{"formula": "MgCdSi2P4", "sg": "I-4", "case": "P vacancy", "xc": "DD-RSH-CAM", "triple donor level (+3/+2) above Ev [eV]": 0.40, "triple donor level (+3/+2) below Ec [eV]": 1.80, "double donor level (+2/+1) above Ev [eV]": 0.41, "double donor level (+2/+1) below Ec [eV]": 1.80, "donor level (+1/0) above Ev [eV]": 1.09, "donor ionization energy (+1/0) [eV]": 1.12}
{"formula": "β-plumbous oxide", "sg": "#57", "case": "Pbᵢ center", "xc": "HSE06 hybrid DFT", "remark": "further charges may be stable", "transition level (+4/+3) above Ev [eV]": 0.46, "transition level (+4/+3) below Ec [eV]": 2.49, "triple donor level (+3/+2) above Ev [eV]": 0.54, "triple donor level (+3/+2) below Ec [eV]": 2.41, "double donor level (+2/+1) above Ev [eV]": 2.12, "double donor level (+2/+1) below Ec [eV]": 0.84}